{"formula": "TaTiVSnS8", "sg": "P2/m, No. 10", "xc": "r2SCAN", "net magnetic moment [μB/atom]": 0.2}
{"formula": "Tl2ZrBr6", "sg": "R-3", "case": "Hf substituting for Zr, 1 in 4", "xc": "GW (G0W0 from r2SCAN)", "computed widest gap near the Fermi level [eV]": 4.318, "computed gap between filled and empty levels [eV]": 4.318}
{"formula": "MnB2", "sg": "P6/mmm", "case": "Ga substituting for Mn, 1 in 8", "xc": "HSE06", "remark": "not the ground state", "density of states within about 0.4 eV of the Fermi level [states/eV per atom]": 0.255, "spin polarisation near the Fermi level [%]": 36.86, "net spin moment of the cell [μB]": 22.39, "largest spin moment on one atom [μB]": 3.413}
{"formula": "BaMg2S3", "sg": "Immm, No. 71", "case": "(010) facet, t_film = 7.7 Å", "xc": "HSE06", "computed smallest direct gap [eV]": 2.526}
{"formula": "Ta2Fe3Co", "case": "(10-10) surface slab, ~12 Å thick, indexed on the ordered crystal's axes", "xc": "LDA", "density of states within about 0.2 eV of the Fermi level [states/eV per atom]": 1.352, "spin polarisation near the Fermi level [%]": -2.23, "largest spin moment on one atom [μB]": 1.896}
{"formula": "Ga4As2PBi", "sg": "P-42m, No. 111", "xc": "PET-OMat-S+D3(BJ) (machine-learned potential)", "bulk modulus [GPa]": 60}
{"formula": "Ca2Mn2VO8", "sg": "C2", "xc": "PET-OMat-S (machine-learned potential)", "transverse speed of sound in a polycrystal [km/s]": 3.721, "elastic Debye temperature [K]": 539.0}
{"formula": "L10 VIr", "sg": "P4/mmm", "xc": "r2SCAN+SOC", "density of states within about 0.4 eV of the Fermi level [states/eV per atom]": 1.049}
{"formula": "Heusler Mn2VAl", "xc": "mBEEF", "remark": "doubtful", "computed band gap [eV]": 0.0}
{"formula": "stannite Cu2HgGeS4", "sg": "I-42m", "case": "Ti substituting for Hg, 1 in 5", "xc": "r2SCAN+D3(BJ)-ATM", "substitution energy [eV]": -1.6}
{"formula": "Cs2CuBrCl6", "sg": "I4/mmm, No. 139", "case": "(100) facet, t_film = 7.5 Å", "xc": "PBEsol", "surface energy [J/m2]": 0.1}
{"formula": "LiCNS", "sg": "Pnma, No. 62", "case": "(010) facet, t_film = 3.6 Å", "xc": "r2SCAN+D3(BJ)-ATM", "surface energy [J/m2]": 0.2}
{"formula": "Ca2YGa6", "case": "(10-10) film, about 13 Å thick ({11-20} on the underlying hexagonal axes)", "xc": "r2SCAN", "work function [eV]": 4.2}
{"formula": "HfZr7C4N", "sg": "R3m, No. 160", "xc": "PET-MAD-S 1.6 (machine-learned potential)", "volume [Å³/atom]": 16}
{"formula": "CsSc2F7", "sg": "Cmmm, No. 65", "case": "point defect Ti_Sc, site fraction 1/8", "xc": "r2SCAN", "net spin moment of the cell [μB]": 1, "largest spin moment on one atom [μB]": 0.787}
{"formula": "Nb5Ir7", "sg": "Pmm2, No. 25", "xc": "vdW-DF-C09", "density of states within about 0.4 eV of the Fermi level [states/eV per atom]": 0.808}